[LAK on r2SCAN geometries] amorphous In-Ga mixed oxide with a molar In-to-Ga ratio of 1:5, Ga atom (bonded to 4 O; 3.99 Å from the defect) at an O vacancy (charge 0; the missing O was bonded to 3 Ga; nearest metals Ga at 1.5 Å, Ga at 1.8 Å, Ga at 2.4 Å, Ga at 2.9 Å and In at 3.6 Å) (remark: such values missed their lab check; a learned potential made the glass): quadrupole coupling C_Q of ⁷¹Ga = 11.9 MHz
[DFT-r2SCAN] amorphous In-Ga oxide (In:Ga = 1:2), Ga atom (bonded to 4 O; 3.39 Å from the defect) at interstitial H (charge -1; as a hydroxyl; nearest metals Ga at 2.5 Å, Ga at 2.6 Å, In at 2.6 Å, Ga at 2.8 Å and In at 2.8 Å) (remark: such values missed their lab check; a learned potential made the glass; metals trap two of the electrons, and in HSE06 such forms are almost never as stable as charge +1; includes a lasting rearrangement of the glass): quadrupole coupling C_Q of ⁷¹Ga = -8.9 MHz, field-gradient asymmetry η = 0.51